DFT (PBE) predicts that LaInO3 (R-3c) has a calculated bandgap of 2.7 eV.
DFT-LDA predicts that an ultrathin sheet of Pt2SeTe (lattice parameters set to Pt2STe values) has a calculated bandgap of 0.0 eV.
DFT (PBEsol) gives BaAl2HfO6 (P4/mmm) (at 10 GPa) a calculated bandgap of 2.1 eV.
hybrid DFT (HSE06) predicts that a sheet of Sc2Se2Te has a calculated bandgap of 1.2 eV.
DFT-LDA predicts that TaMoCN (Cm) (on the lattice of TaNbCN) has a calculated bandgap of 0.0 eV.
GW (G₀W₀@PBE) gives zinc blende cadmium(II) telluride ((111) biaxial strain, ε = +3%) a calculated bandgap of 1.1 eV. When unstrained CdTe (F-43m) is measured, the band gap is 1.47 eV (300 K).
DFT (PBEsol) predicts that TiNb2TaO8 (Pm) has a calculated bandgap of 0.0 eV.
DFT (r2SCAN) gives platinum monoboride (P63/mmc) (lattice parameters set to LiB values) a calculated bandgap of 0.0 eV.